Computed values

crystal & case & method & remark & result \\
\hline
Q³ α-cristobalite SiO$_2$(101) surface (4.9 SiOH nm⁻²) & band of the bend of OH bonded to Si (mixed with the Si-O stretch of OH bonded to Si; motion of the slab's own bonds; 3 modes per cell) at the reacting site before the step O-HfBr3* + H2O → O-HfBr2(OH)* + HBr (earlier: HfBr4 binds at O-H and loses Br as HBr), supercell cross-section 1.6 nm² & rev-vdW-DF2 & such values missed their lab check in r2SCAN+rVV10; less sure, as it couples to atoms that were held & intensity-weighted harmonic frequency ΣI_iω_i/ΣI_i 855 cm-1 \\
β-Si$_3$N$_4$(0001) surface terminated with 6.0 NH$_2$ and 6.0 NH per nm² & band of the twist of NH2 bonded to Hf and Si (mixed with the rock of NH2 bonded to Hf and Si; Si-N stretch of NH2 bonded to Si; the 2nd highest in wavenumber of 3 such; one mode per cell) at the reacting site after the step N-H* + HfBr4 → N-HfBr3* + HBr, supercell cross-section 1.5 nm² & r²SCAN+rVV10 & such values missed their lab check in r2SCAN+rVV10; the product may have lower forms & band position (harmonic approximation) 878 cm-1 \\
H/Si(001)-(2×1) (fully covered apart from the reacting sites) & band of the Ge-N stretch of NH2 bonded to Ge (mixed with the wag of NH2 bonded to Ge; one mode per cell) at the reacting site after the step NH3(g) → NH2* + H* (at the two atoms of one dimer (bare Ge and bare Ge)), supercell cross-section 2.4 nm² & r²SCAN+rVV10 & the product may have lower forms & band position (harmonic approximation) 669 cm-1; harmonic wavenumber after deuteration (H → D) 601 cm-1 \\
gallium mononitride & complex formed by interstitial nitrogen and interstitial nitrogen, charge +1, C1 symmetry, local vibrational mode: the 2nd highest of 7, shared by the defect's N and N & RPBE at r²SCAN's lattice & - & harmonic wavenumber ν̃ 1173 cm-1 \\
aluminium nitride & complex formed by yttrium replacing aluminum and interstitial nitrogen, charge +2, C1 symmetry, local vibrational mode: the only one, mainly a stretch of N-N & HSE06 at r²SCAN's lattice & - & harmonic wavenumber ν̃ 1893 cm-1 \\
hydroxylated monoclinic HfO2(-111), with 2.3 terminal OH and 2.3 bridging OH per nm² & band of the skeletal bend at Mo bonded to three Cl and three O (mixed with the skeletal bend at Hf bonded to Cl and six O; one mode per cell) at the reacting site after the step O-H* + MoOCl4 → O-MoOCl3* + HCl, 1.3 nm² cell & rev-vdW-DF2 & such values missed their lab check in r2SCAN+rVV10; other bonds also changed, which the equation doesn't show; the product may have lower forms & band position (harmonic approximation) 359 cm-1 \\
W(110)-(2×1)-O surface, 0.5 ML O in threefold hollows & band of the C-H stretch of CH3 bonded to N (the lower in wavenumber of 2 such; one mode per cell) at the reacting site after the step SiMe3(NMe2) → SiMe3* + NMe2*, supercell cross-section 1.1 nm² & PBEsol & such values missed their lab check in r2SCAN+rVV10; the product may have lower forms & band position (harmonic approximation) 2650 cm-1 \\
cubic calcium difluoride & complex formed by oxygen replacing fluorine and a fluorine vacancy, charge +1, C2v symmetry, local vibrational mode: the only one & HSE06 at r²SCAN's lattice & may lie within the host's longitudinal optical band & harmonic wavenumber ν̃ 456 cm-1 \\